Calculated properties

compound; space group; case; method; result
tetragonal CInSc₂Y; P4/mmm, tetragonal; -; DFT-LDA; DOS within ~0.2 eV of EF 0.236 states/eV per atom
tetragonal AlCFeSc₂; P4/mmm, tetragonal; under an applied pressure of 3 GPa; DFT (PBEsol); DOS within ~0.2 eV of EF 0.545 states/eV per atom
WNb2S4Se2; P3m1; +1.5% biaxial strain in the (0001) plane; mBEEF; DOS within ~0.2 eV of EF 0.689 states/eV per atom
trigonal Al₂CuNi₃; P3m1, trigonal; ε_biax = -1.2% in the (112̄0) plane; DFT-LDA; "DOS within ~0.2 eV of EF 0.645 states/eV per atom; strain energy 3.201 meV/atom; half-trace of the in-plane stress tensor (compression negative) -3.868 GPa"
tetragonal O₄Sr₂Tc; I4/mmm, tetragonal; -; r2SCAN+rVV10; DOS within ~0.2 eV of EF 0.309 states/eV per atom
trigonal Hg₂Sb₂Zn; P3m1, trigonal; ε_biax = +1% in the (0001) plane; DFT (PBEsol); "DOS within ~0.2 eV of EF 0.391 states/eV per atom; strain energy 1.214 meV/atom; half-trace of the in-plane stress tensor (compression negative) 0.791 GPa"
CuSnSb2; I-42d; +1.5% biaxial strain in the (001) plane; DFT (PBEsol); "DOS within ~0.2 eV of EF 0.498 states/eV per atom; strain energy 1.340 meV/atom; half-trace of the in-plane stress tensor (compression negative) 0.589 GPa"
Au5Pd2Zn; I4/mmm; -; DFT (PBEsol); DOS within ~0.2 eV of EF 0.385 states/eV per atom
tetragonal Al₂CrRh₄Ru; P4/mmm, tetragonal; -; BEEF-vdW; "DOS within ~0.2 eV of EF 0.718 states/eV per atom; degree of spin polarisation around EF -16.29 %; largest on-site spin moment 2.268 Bohr magnetons"
cubic AgZn₅; F4̄3m, cubic; -; hybrid DFT (HSE06); "DOS within ~0.2 eV of EF 0.221 states/eV per atom; VRH shear modulus G 7.91 GPa; VRH-averaged elastic modulus E 22.95 GPa; Hill-averaged Poisson ratio 0.451; polycrystalline longitudinal sound velocity 3.378 km s⁻¹; transverse acoustic velocity vT in polycrystalline form 1.009 km s⁻¹"
tetragonal CoFe₄Ga₅; P4/mmm, tetragonal; -; v2-sregTM; "DOS within ~0.2 eV of EF 0.962 states/eV per atom; degree of spin polarisation around EF -70.66 %; largest on-site spin moment 0.789 Bohr magnetons"
tetragonal AlFe₂Mn; P4/mmm, tetragonal; -; DFT (r2SCAN); "DOS within ~0.2 eV of EF 0.588 states/eV per atom; average Fermi velocity 2.652 10⁵ m/s; degree of spin polarisation around EF -67.76 %; largest on-site spin moment 3.164 Bohr magnetons"